Calculated properties

Crystal	System	Functional	Remark	Result
N2H4* → NH2NH* + H* on Mo(110) precovered with 2.7 N(CH3)2/nm²	surface cell area 1.12 nm²	optB88-vdW//rev-vdW-DF2	the same calculation in rev-vdW-DF2 missed its lab check on clean surfaces' barriers	E_a from the adsorbed reactant 0.46 eV; E_a,rev (from separately adsorbed products) 1.91 eV; change in apparent activation energy relative to the clean surface, both measured from the gas phase 0.20 eV
amorphous SiO2 with 4.1 OH per nm²	etch step (*O)Si(OH)3 + H2O(g) + NH3(g) → *OH + NH3(g) + Si(OH)4(g) (H2O breaking the last Si-O back bond, with NH3 as the proton's relay; once the site has reacted with 2 H2O), at the Si that starts bonded to O at 1.60, O at 1.61, O at 1.63 and O at 1.64 Å, whose 1.63 Å bond breaks, 1.45 nm² cell	HSE06-D3(BJ)//r²SCAN+rVV10 with a CCSD(T) cluster correction	not checked against measurements; one patch of a glass that a learned potential made; one site of one small amorphous model; the reference surface relaxed to a lower form; the surface is metastable, as it has a lower form	E_coads (both molecules before reaction, negative when bound) -1.34 eV; reaction energy from separated reactants to separated products 0.95 eV; reaction energy from separated reactants to adsorbed products -1.04 eV; ΔE for desorbing both volatile reaction products 1.99 eV